DFT results

Pb2Zn3S3Se2 (R3m)
functional: HISS+SOC
calculated lowest direct band-gap energy E_dir: 1.975 eV
hole conductivity effective mass (directional harmonic mean): 0.525 m_0